In2SeS in R3m, sheet, 3 layers by DFT-LDA (remark: doubtful) -> ionisation energy 5.48 eV
Ge7C in #215, silicon incorporated on the carbon sublattice (Si_C), 1 in 4 by SevenNet-l3i5 (machine-learned potential) -> substitution energy E_sub -2.39 eV